The band of the O-H stretch of OH bonded to three Y (one mode per cell) at the reacting site after the step O-H* + MoO2Cl2 → O-MoO2Cl* + HCl on hydroxylated bixbyite-phase Y2O3(111) with 3.1 × 10¹⁴ bridging OH per cm² (slab model with a cell area of 1.9 nm²) was studied in r2SCAN+rVV10 (remark: such values missed their lab check in r2SCAN+rVV10; the product may have lower forms), where its harmonic normal-mode frequency equals 3819 cm^-1, its anharmonic wavenumber estimated from a Morse potential equals 3631 cm^-1 and its harmonic frequency of the deuterated isotopologue (D replacing H) equals 2780 cm^-1. AlSb (F-43m) with Te on 3.12% of the Sb sites (5.4×10²⁰ cm⁻³) (periodic array of neutral dopants, at the undoped r2SCAN+rVV10 lattice, no spin-orbit coupling) was studied in HSE06 on r2SCAN geometries (remark: not checked against measurements; the sampled k-points may miss some valleys), where its EF − E_CBM equals 0.190 eV.